Simulation summary

Crystal  System  Method  Remark  Result
clean m-ZrO2(-111)  surface Zr atom (bonded to 6 O, and to S of the adsorbate; 1.1 Å below the adsorbate-free surface's top heavy atom) beside intact adsorbed EtSH, θ = 0.75 nm⁻²  HSE06 ΔSCF on r2SCAN+rVV10 geometries  its lab check passed, but had no case like this; its calibration, in a metal, may not carry over; less sure for a transition metal in a compound  Zr 3d5/2 core-level binding energy (CLBE, from the surface's pre-adsorption vacuum level, aligned to one measured peak) 186.87 eV
bare α-Al2O3(0001)  surface O atom (bonded to 3 Al, and to Si of the adsorbate; 0.1 Å below the adsorbate-free surface's top heavy atom) beside reacted SiH2Cl2 (split into SiH2 (on O) and 2 × Cl (on Al)), coverage 0.73 per nm²  r2SCAN on r2SCAN+rVV10 geometries  other products may be lower  Q_Bader of O (ground state) -1.69 e; O Bader charge (core-hole state, incl. hole charge) -0.99 e